* SnH$_{2}$F$_{2}$ [C2/c, #15]: DFT-r2SCAN hole effective mass m$_{h}$* harmonically averaged over directions 1.076 m0